Zn2SrCl4F2 in C2/m by DFT-r2SCAN (remark: doubtful) => directionally averaged hole effective mass (harmonic mean) 2.119 mₑ